Calculated properties

Calculations on γ-lithium beryllium silicate with diffusion Monte Carlo on cohesion (with LDA's fixed nodes) yield a diffusion Monte Carlo cohesive energy of 5.68 eV atom⁻¹. With r2SCAN+rVV10, we obtain for BrCl2Cr (space group #12) a formation energy of -1.4 eV atom⁻¹. With r²SCAN, we obtain for CaO4Ru (space group #2) a modulus of elasticity in shear of 40 GPa and a Young's modulus E of 105 GPa. Calculations on BaAlBO4 (space group Cm) with HSE yield a calculated VBM–CBM gap of 6.1 eV. Calculations on In3O6V (space group #148) with spin-polarised G0W0@HSE06 (with r2SCAN+U's spin-orbit coupling added) yield a conduction-band-edge exchange splitting ΔE_ex (G₀W₀/HSE06 + SOC) of 0.09 eV, a G0W0(HSE06) quasiparticle gap including SOC of 1.93 eV and an offset of the lowest unoccupied d level above the conduction band edge from HSE06-based G₀W₀ including spin-orbit coupling of 1.39 eV. With diffusion Monte Carlo on cohesion (with LDA's fixed nodes), we obtain for BBaS3 (space group #1) a diffusion Monte Carlo cohesive energy of 4.63 eV atom⁻¹. Calculations on antiperovskite Ca3OSn with r2SCAN+rVV10 yield a modulus of elasticity in shear of 53.3 GPa and a Young's modulus E of 124 GPa. With r²SCAN, we obtain for Cu3Ta (space group #225) a bulk modulus of 194 GPa. With r²SCAN, we obtain for Mn3Ga2O8 (space group C2/m) a V/N of 11 Å3/atom. With r²SCAN, we obtain for the (100) face of Ag8Rh (space group #139) a surface formation energy of 1.1 J m-2. Calculations on tohdite (Al5HO8) with r²SCAN yield a total magnetic moment per atom of 0.0 μB/atom. With r2SCAN+U, we obtain for MgV4O10 (space group P-1) a modulus of elasticity in shear of 27 GPa and a Young's modulus E of 72 GPa. With r2SCAN+U, we obtain for Li4Fe3AlO8 (space group R-3m) a formation energy of -2.2 eV atom⁻¹. Calculations on the (110) face of spinel magnesium orthosilicate with r²SCAN yield a surface formation energy of 1.9 J m-2. With r2SCAN+U+rVV10, we obtain for hübnerite (manganese tungstate) a formation energy of -2.3 eV atom⁻¹. As measured, it has a formation enthalpy of -1305 kJ/mol, or -2.254 eV/atom (monoclinic, 298 K). With r²SCAN, we obtain for the (201) face of downeyite (selenium dioxide) a surface formation energy of 0.2 J m-2. With AMSET (on r2SCAN's bands), we obtain for Ag2I3Br (space group P-1) an electron mobility in the cell of 8.8 cm2/V·s and a μ_h in the photovoltaic cell of 10.4 cm2/V·s. With diffusion Monte Carlo on cohesion (with LDA's fixed nodes, against r2SCAN), we obtain for lithium monophosphide (space group #14) a diffusion Monte Carlo correction to the cohesive energy of -0.02 eV atom⁻¹. With r2SCAN+rVV10, we obtain for CdMg2Te5Zn2 (space group #119) a crystallographic density D_x of 4.91 g cm⁻³, a formation energy ΔE_cp relative to the most competing phases of 15 meV/atom and an atomization energy per atom of 2.80 eV atom⁻¹. Calculations on the (22-43) surface of V8Ga (space group R-3) with r²SCAN yield a WF of 3.6 eV. Calculations on the (010) face of AlGaTe3 (space group #9) with r2SCAN+rVV10 yield a surface formation energy of 0.5 J m-2. Calculations on rhombohedral BiFeO3 (space group R3c) with r2SCAN+U, at 0 K, by one route yield a spontaneous polarisation of 103.8 μC/cm2. When it is measured, the spontaneous polarisation is 100 μC/cm² (distorted perovskite, approximate). With r²SCAN, we obtain for AlSiTi (space group #63) a formation energy of -0.5 eV atom⁻¹. Calculations on BaCr2As2 (space group I4/mmm) with r²SCAN yield a total magnetic moment per atom of 0.0 μB/atom. With derived from r2SCAN and from diffusion Monte Carlo on cohesion (with LDA's fixed nodes), we obtain for AlO6Y3 (space group #36) a cohesive energy per unit volume from diffusion Monte Carlo of 0.551 eV/Å³. With r²SCAN, we obtain for Ni2PRh (space group #121) a V/N of 12 Å3/atom. With r²SCAN, we obtain for the (0001) face of As3Ti5 (space group #193) a WF of 3.2 eV. Calculations on LiMoO6V (space group #8) with HSE yield a calculated VBM–CBM gap of 4.2 eV. Calculations on Ti4WC4 (space group I4/m) with GGA-PBEsol yield a total magnetic moment per atom of 0.0 μB/atom. With r2SCAN+U, we obtain for CrFeO6Te (space group #102) an E(lowest collinear) − E(spin spiral) of 0.0 meV per magnetic atom, a turn angle per unit length of the magnetic spiral of 0 ° per nm, a departure from collinearity between the closest mutually rotated neighbouring moments in the spiral of 0.00 deg and a fraction of the spin-twist energy cost canceled by competing exchange interactions of 15 %. With r²SCAN, we obtain for RuOs (space group P-6m2) a V/N of 14 Å3/atom. Calculations on the (100) face of Co3In2Sn2 (space group #71) with r²SCAN yield a surface formation energy of 1.0 J m-2.